B_C–H complex near the interface between SiO$_2$ and the polar faces of 4H-SiC, 6.4 Å into the 4H-SiC from interface 1, the Si face, (0001), of 4H-SiC against SiO2; r2SCAN (remark: one site in one model; the passivant doesn't stay bonded at the defect; not checked against measurements); dissociation energy to interstitial H 7.0 Å inside the 4H-SiC, Fermi level at the bottom of the 4H-SiC conduction band -0.36 eV